First-principles data

An ultrathin sheet of MoTe2 (+6% uniaxial strain along the shortest lattice vector, other dimensions fixed) was studied in DFT-PBE, where its strain energy equals 28.39 meV per atom and its uniaxial stress (tension positive) equals 3.902 N/m.